At the HSE06 level, Zn on Si's site in 3C-SiC [F-43m] (net spin 3 μB at charge +1 and 2 μB at charge 0) (remark: such values missed their lab check) shows a Franck–Condon energy E_FC in final charge state +1, from the ground-state geometry of initial charge state 0 of 0.29 eV, a Huang-Rhys parameter for charge state +1, from the relaxed geometry of charge state 0 of 5.6, an effective phonon energy ħΩ in charge state +1, along the +1/0 configuration coordinate of 43 meV, a Franck–Condon energy E_FC in final charge state 0, from the ground-state geometry of initial charge state +1 of 0.32 eV, a Huang-Rhys parameter for charge state 0, from the relaxed geometry of charge state +1 of 5.8 and an effective phonon energy ħΩ in charge state 0, along the +1/0 configuration coordinate of 47 meV. At the HSE06 level, the selenium-gold pair (Se_Si–Au_Si) in diamond cubic Si [Fd-3m] (lowest formation energy configuration for each q) (remark: the spin is unsure) shows a defect level E(+1/0) − E_v, hydrostatic strain with ΔV/V₀ = -1.5% of 0.511 eV, a defect level E(+1/0) − E_v, hydrostatic strain with ΔV/V₀ = +1.5% of 0.524 eV, a (+1/0) transition level above the valence band maximum under -2% biaxial (001) in-plane strain, for the lowest-energy orientation of 0.338 eV, a (+1/0) transition level above the valence band maximum under +2% biaxial (001) in-plane strain, for the lowest-energy orientation of 0.281 eV, an ε(+1/0) − E_VBM for the lowest-energy orientation under [110] uniaxial stress at -1% strain of 0.412 eV and an ε(+1/0) − E_VBM for the lowest-energy orientation under [110] uniaxial stress at +1% strain of 0.467 eV. According to r2SCAN, an In atom (bonded to 5 O; 3.73 Å from the defect) at interstitial H (charge +1; as a hydroxyl; nearest metals Zn at 2.5 Å, In at 2.6 Å, In at 2.6 Å, In at 2.7 Å and In at 3.1 Å) in amorphous indium zinc oxide with an atomic In:Zn ratio of 1:1 (remark: such values missed their lab check, which had only other elements; a learned potential made the glass; includes a lasting rearrangement of the glass) has a ¹¹⁵In NMR quadrupolar coupling parameter C_Q of 283 MHz and an EFG tensor asymmetry of 0.33. According to r2SCAN+rVV10, the band of the symmetric Mo-F stretch of F bonded to Mo (one mode per cell) at the reacting site after the step O-H* + MoF6 → O-MoF5* + HF on hydroxylated m-HfO2(-111) with 2.3 terminal and 2.3 bridging OH groups per nm² (cell area 1.3 nm²) (remark: such values missed their lab check in r2SCAN+rVV10; other bonds also changed, which the equation doesn't show; the product may have lower forms) has a harmonic vibrational frequency of 701 1/cm and a harmonic wavenumber ν̃ of the deuterated analogue (D instead of H) of 703 1/cm. According to HSE06 on r2SCAN geometries, an O atom (bonded to 3 Ga; 3.90 Å from the defect) at interstitial H (charge -1; as a hydroxyl; nearest metals Zn at 2.4 Å, Ga at 2.4 Å, Zn at 2.4 Å, Zn at 2.6 Å and Ga at 3.2 Å) in amorphous gallium zinc oxide with an atomic Ga:Zn ratio of 1:1 (remark: such values missed their lab check; a learned potential made the glass; metals trap two of the electrons; includes a lasting rearrangement of the glass) has a C_Q(¹⁷O) of 5.49 MHz. According to DD-PBE0, fluorine incorporated in place of oxygen in the amorphous In2O3 network (at an O site with original In–O bond lengths of 2.09, 2.14, 2.21 and 2.27 Å) (remark: a learned potential made the glass; not checked against measurements; one site in one model) has a Fermi level, counted upwards from the conduction band minimum, at which the ion takes two electrons and parts into a neutral O vacancy and a distant ion (charge +1) of 0.58 eV. According to r2SCAN ΔSCF on r2SCAN+rVV10 geometries, a Cl atom (bonded to 2 La of the surface; accepting an H bond from O) of reacted HCl (split into Cl (on La) and H (on O)) on bare hexagonal La2O3(0001) (coverage 0.83 per nm²) (remark: its lab check passed, but had no case like this; other products may be lower; a little less sure, as it converged slowly) has an E_B(Cl 2p3/2) (adsorbate-free surface E_vac = 0, calibrated to one experimental line) of 202.50 eV. According to HSE06, the vacancy-cadmium pair (V_N–Cd_Ga) in wurtzite GaN (lowest formation energy configuration for each q) (remark: not checked against measurements) has a lowest principal elastic dipole moment at charge +2 and E_F = E_v (positive sign: defect expands the lattice) of 14.8 eV, an intermediate principal value of the elastic dipole tensor (positive = expansive) for charge state +2, Fermi level at the VBM of 19.5 eV and a most positive principal value of the elastic dipole tensor for charge state +2, Fermi level pinned at the VBM (positive for an expansive defect) of 22.9 eV. At the r2SCAN ΔSCF level, an O atom (neighbours Zn at 1.90 Å (which has 4 O), Zn at 1.92 Å (5 O), Zn at 1.96 Å (4 O); 2.74 Å from the defect) at an O vacancy holding two H (charge 0; as two H on metals; the missing O was bonded to 1 Ga and 3 Zn; nearest metals Ga at 1.6 Å, Zn at 2.1 Å, Zn at 2.2 Å, Zn at 3.0 Å and Zn at 3.5 Å) in amorphous gallium zinc oxide with an atomic Ga:Zn ratio of 1:5 (remark: not checked against measurements; a learned potential made the glass; includes a lasting rearrangement of the glass) shows an O 1s binding energy relative to the average for oxygen in the defect-free film of -0.91 eV. At the r2SCAN level, one impact of a neutral 75 eV Ar atom on clean W(110) (impact along the surface normal, aimed at 0.1 Å from the centre of the broadest gap between the top-lying atoms, b = 1.57 Å and b = 1.73 Å relative to two top W atoms, slab at 0 K, at the peak of the force on the projectile) (remark: not checked against measurements; one trajectory, not a mean) shows a potential energy relative to the slab at rest and the projectile at infinity of 51.53 eV. At the r2SCAN level, an In atom (with a share of the trapped electrons; neighbours O at 2.18, 2.18, 2.20, 2.20 and 2.47 Å; nearest metal In at 2.89 Å; 1.91 Å from the defect) at an O vacancy (charge 0; the missing O was bonded to 2 In and 2 Zn; nearest metals In at 1.6 Å, In at 1.9 Å, Zn at 2.3 Å, Zn at 2.7 Å and Zn at 2.9 Å) in a-In–Ga–Zn–O with cation ratio In:Ga:Zn = 5:1:6 (remark: such values missed their lab check, which had only other elements; a learned potential made the glass) shows a ¹¹⁵In NMR quadrupolar coupling parameter C_Q of 129 MHz and an EFG tensor asymmetry of 0.55. According to r2SCAN, an O atom (bonded to 2 In and 2 Zn; 3.09 Å from the defect) at an O vacancy (charge +2; the missing O was bonded to 1 In and 3 Zn; nearest metals Zn at 1.8 Å, In at 2.5 Å, Zn at 2.5 Å, Zn at 2.6 Å and In at 3.3 Å) in amorphous indium zinc oxide with an atomic In:Zn ratio of 1:2 (remark: not checked against measurements; a learned potential made the glass; includes a lasting rearrangement of the glass; without the cell's charged background, about 0.2 eV higher per unit of positive charge; with the core hole its sign may differ) has an O 1s BE shift (initial state only) vs. mean O BE of the defect-free film of 0.16 eV and a change in the atom's initial-state O 1s binding energy on introducing the defect of -0.24 eV. According to LAK ΔSCF on r2SCAN geometries, an In atom (with a share of the trapped electrons; neighbours O at 2.17, 2.24, 2.25 and 2.26 Å; nearest metal In at 2.86 Å; 1.8 Å from the defect) at an O vacancy with one H 2.1 Å away (charge -1; as H on metal; the missing O was bonded to 3 In; the metals nearest to the vacant site are In at 1.7 Å, In at 1.8 Å, In at 2.2 Å, In at 3.6 Å and In at 3.9 Å) in amorphous indium zinc oxide with an atomic In:Zn ratio of 5:1 (remark: not checked against measurements; a learned potential made the glass; the structure isn't a minimum in HSE06; metals trap two of the electrons, and in HSE06 such forms are almost never as stable as charge +1; without the cell's charged background, about 0.2 eV higher per unit of positive charge) has an In 3d binding energy relative to the average for indium in the defect-free film of 0.02 eV. At the HSE06 on r2SCAN geometries level, an O atom (bonded to 1 In and 2 Ga at 1.87 to 2.16 Å) in a-In–Ga–Zn–O with cation ratio In:Ga:Zn = 3:2:1 (melt-quench model no. 3, without defects) (remark: such values missed their lab check; a learned potential made the glass) shows a C_Q(¹⁷O) of 5.57 MHz. At the HISS level, interstitial-type O defect near the boundary of non-crystalline HfO2 on non-crystalline In2O3 (2.4 Å into the amorphous HfO2 layer from interface #1, charge-+2 geometry bonded to 1 Hf + 2 O, charge--2 geometry bonded to 2 Hf + 2 In) (remark: one site in one model; shallow levels aren't counted; the defect moves or rebonds away from this site; its depth differs with its charge) shows a most stable defect charge state with the Fermi energy at the amorphous In2O3 valence-band edge of 2 e and a stable charge q with the Fermi energy at the amorphous In2O3 conduction-band edge of -2 e. At the ωB97X-D3(BJ) level, the transition state of the gas-phase reaction RuCp2 + Si(NH2)(OSiH3)3 → Ru(NH2)Cp + Si(OSiH3)3(cyclo[CHCHCHCHCH]) (singlet path, step 2 of 2; second reactant: a molecular model of an amino group on oxide; surface modeled: silicon oxynitride) (remark: another of the model's groups binds in the highest saddle, which may lie too low) shows a Si–C distance (bond formed in the reaction) of 1.87 angstrom and a Mayer bond order of the new Si–C bond made by the reaction of 1.02.